When AgAuGe₂Se₂S₄ (No. 8) is calculated with optB88-vdW (remark: doubtful: the cell and its end members may not have kept one structure), the enthalpy of mixing ΔH_mix from the C2/m end members AgGeSeS₂ and AuGeSeS₂ is -9.524 meV/atom.